compound; symmetry; theory; magnetic moment [μB/atom]
Ag2PbMgS4; I-4; r2SCAN+rVV10; 0.0
NaGa5O8; P4332; hybrid DFT (HSE06); 0.0